DFT results

compound  space group  method  450 nm reflectance [%]  550 nm reflectance [%]  633 nm reflectance [%]  650 nm reflectance [%]
orthorhombic Sc6Mg5Ag  #65  r2SCAN meta-GGA  54  57  56  56
tetragonal BaAu2Sn2  #139  r2SCAN meta-GGA  44  58  68  68
Rh2IrS6  C2/m  r2SCAN meta-GGA  50  48  44  43
HfZrCo2  P4/mmm  r2SCAN meta-GGA  49  44  44  44